Simulation summary

- trigonal BiCdKNaSbZn (space group P3m1): r²SCAN calculated energy gap 0.00 eV
- rhombohedral CoF6Mn (space group R-3): PBEsol volume per atom 11.5 Å³ per atom